rutile titanium dioxide [P42/mnm, tetragonal], point defect Mo_Ti, charge -1, spin 3/2, about D2h symmetry, nucleus: Mo with 6 O at 2.05 to 2.06 Å, part of the defect and with the most spin by PBEsol on HSE06 geometries (remark: not checked against measurements) => molybdenum-95 NQCC -1.70 MHz
bixbyite In2O3 [Ia-3], Al on In's site next to Mo on In's site, charge +1, spin 1, on the In site with 6 O at a mean 2.18 Å and the In site with 6 O at a mean 2.19 Å, about C1 symmetry, nucleus: Mo with 6 O at 2.01 to 2.17 Å, part of the defect and with the most spin by PBEsol on HSE06 geometries (remark: not checked against measurements; not a gapped ground state in this method) => molybdenum-95 NQCC 6.20 MHz
wurtzite aluminum nitride, point defect Mo_Al, charge +1, spin 1, about C3v symmetry, nucleus: Mo with 4 N at 1.96 to 2.06 Å, part of the defect and with the most spin by PBEsol on HSE06 geometries (remark: not checked against measurements) => molybdenum-95 NQCC -0.02 MHz
C [Fd-3m], Mo on C's site, charge -1, spin 1/2, about D2d symmetry, nucleus: Mo with 12 C at 1.86 to 2.59 Å, part of the defect and with the most spin by DD-PBE0 on HSE06 geometries (remark: not checked against measurements) => molybdenum-95 NQCC -5.10 MHz
wurtzite ZnO [P63mc], Mo on Zn's site, charge +3, spin 1/2, about Cs symmetry, nucleus: Mo with 5 O at 1.79 to 2.16 Å, part of the defect and with the most spin by r2SCAN on HSE06 geometries (remark: not checked against measurements) => molybdenum-95 NQCC -5.05 MHz
tetragonal strontium titanate [I4/mcm, tetragonal], point defect Mo_Ti, charge +1, spin 1/2, about C1 symmetry, nucleus: Mo with 6 O at 1.86 to 2.02 Å, part of the defect and with the most spin by DD-PBE0 on HSE06 geometries (remark: not checked against measurements; some of the distortion may be the host's own) => molybdenum-95 NQCC -0.31 MHz